First-principles data

We ran transition-state theory on r2SCAN+rVV10 on (1-ethyl-1,4-cyclohexadiene)(ethylbenzene)ruthenium adsorbed on a full inhibitor layer of acetic acid (bound by AcOH + OH* → C2H3O2* + H2O; 0.7 per nm²) on methylated a-SiO$_2$ (SiOCH model) with 2.8 Si-CH$_3$ and 1.4 OH per nm² (1.45 nm² surface unit cell, gas-phase pressure of 10 Pa) (remark: not checked against measurements; crowded by its periodic images; one patch of a glass that a learned potential made; the slab may have a lower form; with estimated vibrations) and found that its log10 of the equilibrium site occupancy (fraction of sites) by the intact molecule at 250 °C, neglecting reactions is -8.5. We ran transition-state theory on rev-vdW-DF2//r2SCAN+rVV10 on RuO4 adsorbed on a full inhibitor layer of thiophene (bound by thiophene → C4H4S*; 2.5 per nm²), less one molecule per cell, on clean ruthenium (0001) surface (1.57 nm² surface unit cell, gas-phase pressure of 10 Pa) (remark: not checked against measurements; with estimated vibrations) and found that its log10 of the equilibrium site occupancy (fraction of sites) by the intact molecule at 250 °C, neglecting reactions is 0.0. When bis(cyclopentadienyl)dimethylhafnium adsorbed on a full inhibitor layer of (dimethylamino)trimethylsilane (bound by SiMe3(NMe2) → SiC5H14N* + ½ H2; 2.0 per nm²) on clean tungsten (110) surface (1.48 nm² surface unit cell, gas-phase pressure of 10 Pa) is calculated with transition-state theory on r2SCAN+rVV10 (remark: not checked against measurements; with estimated vibrations), the log10 of the equilibrium site occupancy (fraction of sites) by the intact molecule at 250 °C, neglecting reactions is -8.5. We ran transition-state theory on optB88-vdW//r2SCAN+rVV10 on H2 adsorbed on β-Si3N4(0001) with 6.0 OH and 6.0 NH per nm², carrying the product of O-H* + MoO2Br2 → O-MoO2Br* + HBr (1.50 nm² cell, gas at 10 Pa) (remark: not checked against measurements; the reference surface relaxed to a lower form; the slab has a lower form) and found that its log10 of the equilibrium site occupancy (fraction of sites) by the intact molecule at 250 °C, neglecting reactions is -7.9. We ran transition-state theory on rev-vdW-DF2//r2SCAN+rVV10 on pyrrole adsorbed on amorphous Al$_2$O$_3$ with 7.2 OH/nm² (1.11 nm² surface unit cell, gas-phase pressure of 10 Pa) (remark: not checked against measurements; includes a surface proton's move; one patch of a glass that a learned potential made; the slab has a lower form) and found that its log10 of the equilibrium site occupancy (fraction of sites) by the intact molecule at 250 °C, neglecting reactions is -4.6. When bis(ethylbenzene)molybdenum adsorbed on a full inhibitor layer of 3-hexyne (bound by hexyne → C6H9* + ½ H2; 3.3 per nm²) on bare Mo(110) (1.54 nm² cell, gas at 10 Pa) is calculated with transition-state theory on optB88-vdW//r2SCAN+rVV10 (remark: not checked against measurements; a structure isn't fully relaxed; with estimated vibrations), the log10 of the equilibrium site occupancy (fraction of sites) by the intact molecule at 250 °C, neglecting reactions is -5.6.